DFT (r2SCAN) predicts that hexagonal WRu7(0001) surface [P-6m2, #187] (top layer 4 Ru, then WRu3) has a work function of 4.8 eV.

DFT (r2SCAN) predicts that rhombohedral Sc4N3(0001) surface [R-3m, #166] (top layer Sc, then N) has a work function of 4.7 eV.

DFT (r2SCAN) predicts that tetragonal MnCoAl2(110) surface [P4/mmm, #123] (top layer MnCo, then 2 Al) has a work function of 3.9 eV.

DFT (r2SCAN) gives CsCl-type RhIn(110) surface (top layer RhIn, then RhIn) a work function of 4.7 eV.

DFT (r2SCAN) predicts that monoclinic Ba2In3Sn(20-1) surface [Cm, #8] (top layer Ba, then In and In) has a work function of 2.4 eV.

DFT (r2SCAN) gives the (110) surface of HoB12 [Fm-3m] (ending in HoB2 over 5 B) a work function of 3.5 eV. Experiment gives HoB12 (phase not stated) a work function of 4.43 eV (compact sample, effective value at 1900 K, thermionic emission).

DFT (r2SCAN) gives the (110) surface of Fe3O4 [Imma] (ending in Fe over Fe2O4) a work function of 3.7 eV. In the lab, Fe3O4 (magnetite, Fd-3m) shows a work function of 5.2 eV (approximate value).

DFT (r2SCAN) predicts that cubic Fe3Pt(100) surface [Fm-3m, #225] (top layer FePt, then 2 Fe) has a work function of 4.4 eV.

DFT (r2SCAN) gives hexagonal NbCrGe(11-21) surface [P-62m, #189] (top layer 2 Ge, then 2 Nb) a work function of 4.5 eV.

DFT (r2SCAN) predicts that the (201) surface of Sc4Sb3Se [Cmmm] (ending in Sc4Sb3Se over Sc4Sb3Se) has a work function of 3.8 eV.

DFT (r2SCAN) predicts that tetragonal La5Sn3(110) surface [I4/mcm, #140] (top layer half a layer of La, then Sn) has a work function of 3.0 eV.

DFT (r2SCAN) predicts that hexagonal ZrRuAs(10-10) surface [P-62m, #189] (top layer half a layer of Ru, then ZrRuAs) has a work function of 4.3 eV.

DFT (r2SCAN) predicts that orthorhombic Ho3FeB7(001) surface [Cmcm, #63] (top layer Ho, then B) has a work function of 2.9 eV.

DFT (r2SCAN) predicts that tetragonal MgNi2O4(110) surface [I41/amd, #141] (top layer half a layer of Mg, then 2 O) has a work function of 5.1 eV.

DFT (r2SCAN) gives monoclinic Sr13Al6Si8O(010) surface [C2/m, #12] (top layer Sr13Al6Si8O, then Sr13Al6Si8O) a work function of 3.3 eV.

DFT (r2SCAN) gives tetragonal Ti3Pd5(001) surface [P4/mmm, #123] (top layer Pd, then Ti) a work function of 4.8 eV.

DFT (r2SCAN) gives hexagonal TbCo4B(10-11) surface [P6/mmm, #191] (top layer half a layer of Tb, then Co) a work function of 3.8 eV.

DFT (r2SCAN) predicts that the (110) surface of Y5Ir3 [P4/ncc] (ending in 2 Y over Ir) has a work function of 2.9 eV.

DFT (r2SCAN) gives cubic Nb6MnRh(100) surface [Pm-3, #200] (top layer Nb2Mn, then Nb) a work function of 4.3 eV.

DFT (r2SCAN) predicts that the (10-10) surface of AlB2-type ScB2 [P6/mmm] (ending in B over B) has a work function of 4.8 eV. In experiments on ScB2 (P6/mmm), the work function is 2.9 eV (Richardson constant 4.6 A/cm2K2).

DFT (r2SCAN) predicts that cubic ScRu3C(111) surface [Pm-3m, #221] (top layer C, then ScRu3) has a work function of 5.2 eV.

DFT (r2SCAN) predicts that tetragonal Sc3CuO(110) surface [P4/mbm, #127] (top layer Sc2Cu2, then Sc) has a work function of 3.1 eV.

DFT (r2SCAN) predicts that the (001) surface of Ba2Al7Si [P-4m2] (ending in half a plane of Ba over Al and 2 Al) has a work function of 2.5 eV.

r2SCAN+rVV10 predicts that monoclinic Ba12Pd5Pt(001) surface [C2/m, #12] (top layer 3 Ba, then 3 Pd) has a work function of 2.5 eV.